r²SCAN+D4 predicts that 36H-SiC (uniaxial strain ε = +1.5% along [0001]) has a calculated band gap of 2.1 eV. As measured, unstrained SiC (phase not stated) has a band gap of 3.3 eV. r²SCAN-L predicts that a nanosheet of Sn₂S₃Se has an electron effective mass of 0.38 electron masses.